First-principles data

Ti2Mo13 (P-1) / r²SCAN / computed electronic band gap: 0.00 eV
rhombohedral AcLi₂KCl₆ (R3) / HSE / computed electronic band gap: 6.18 eV
rubidium iron feldspar (FeRbSi₃O₈) / HSE / computed electronic band gap: 4.88 eV
rhombohedral NiRb₄F₆ (R3̄c) / HSE / computed electronic band gap: 6.05 eV